ordered Sn₀.₂₅Ge₀.₂₅Si₀.₅O₂ [No. 10], neutral vacant O site (next to 2 Si), 48-atom cell, from the pure elements by N12 (remark: doubtful: it includes the strain energy of another functional's geometry) → formation enthalpy 4.04 eV
BiGaSe₃ [No. 11] by DFT (r2SCAN) → average volume per atom 31.1 Å3/atom
Hf₂TiCrN₄ [No. 119], (100) facet, 6.6 Å film by hybrid DFT (HSE06) (remark: doubtful: it includes the strain energy of another functional's geometry) → surface energy 1.13 J m⁻²
RbRuCl₆ [No. 166] by r2SCAN+D3(BJ)-ATM → maximum spin magnetic moment on a single atom 1.883 μ_B
ordered Mg₀.₇₅Zn₀.₂₅O [No. 44], (100) facet, 8.7 Å film by DFT-PBEsol → E_vac − E_VBM 5.17 eV
BaAuO₂ [No. 194], (112̄0) facet, 6.3 Å film by DFT (r2SCAN) (remark: doubtful: a missing or small moment may come from starting with too little spin, or none) → mean density of states in a window of roughly ±0.2 eV centred on EF 1.720 states/eV per atom
InAlSe₃ [No. 160], 2D sheet, 2 layers by TASK (remark: doubtful) → average electron effective mass 0.47 m_e
KBiO₂ [No. 15], (100) facet, 9.6 Å film by mTASK → calculated bandgap energy 3.53 eV
ZrV6Sn4 [C2/m] by SCAN+rVV10 → mean density of states in a window of roughly ±0.4 eV centred on EF 0.562 states/eV per atom
SrCa3Zn2 [P4mm], neutral Sr vacancy, 24-atom cell, from the pure elements by rev-vdW-DF2 (remark: doubtful: it includes the strain energy of another functional's geometry) → formation enthalpy 1.55 eV
Mn₂NbGe [No. 40] by DFT-PBEsol → average distance from Nb to its 14 nearest neighbors 2.733 Å
Y₂PdGa [No. 123], (110) facet, 9.9 Å film by hybrid DFT (HSE06) (remark: doubtful: it includes the strain energy of another functional's geometry) → surface energy 1.10 J m⁻²
Cd6SSe2Te3 [P-4m2], neutral Cd vacancy (site 1 of 3), 24-atom cell by DFT (LDA) (remark: doubtful: the cell, or its vacuum, may be too small for this result) → calculated largest energy gap near the Fermi level 0.629 eV, calculated energy gap between occupied and unoccupied states 0.629 eV
K3Au3As2 [R-3m], neutral K-on-Au antisite, 32-atom cell by DFT (r2SCAN) → avg. 1NN radial relaxation around the defect (+ outward, − inward) 0.479 Å, largest displacement of a host atom 0.507 Å
Pt4Cu3Al [C2/m], (100) surface, 7.9 Å film by DFT (r2SCAN) → vacuum work function 5.03 eV
Al4Sb3P [P-43m] by DFT-PBEsol → isotropic aggregate VP 5.131 km/s, isotropic aggregate VS 2.858 km/s, Debye temperature from elastic constants 316.5 K
MgY₈S₄ [No. 87] by DFT-PBEsol (remark: without LO-TO splitting) → top zone-centre optical mode 326 cm⁻¹
Hg₂ZnTe₃ [No. 156] by r2SCAN+D3(BJ)-ATM → average volume per atom 32.6 Å3/atom
Pr₂Fe₂O₃Se₂ [No. 139], (100) facet, 3.9 Å film by PBEsol+SOC → magnetic moment 1.22 μB per atom
AuGaBrI₃ [No. 1] by rev-vdW-DF2 → cell length a 5.956 Å, length of lattice vector b 6.362 Å, c-axis lattice parameter 7.154 Å, mass density 5.492 g/cc, ⟨dNN⟩ 2.533 Å, average interlayer spacing 5.321 Å
Ba3RuCu2O9 [P-3m1], neutral O vacancy (next to 1 Cu and 1 Ru), 30-atom cell by DFT-PBEsol → mean density of states in a window of roughly ±0.4 eV centred on EF 0.450 states/eV per atom, spin polarization near the Fermi level 35.38 %, M_tot per cell 3.413 μ_B, maximum spin magnetic moment on a single atom 0.891 μ_B
hexagonal zirconium monoxide by DFT-PBEsol → mean density of states in a window of roughly ±0.4 eV centred on EF 0.107 states/eV per atom
Fe₅CoPt₄ [No. 47], (110) facet, 4.3 Å film by PBEsol+SOC → vacuum work function 4.91 eV
MgZr₃O [No. 221], neutral vacant Mg site, 35-atom cell, from the pure elements by BEEF-vdW → formation enthalpy 2.50 eV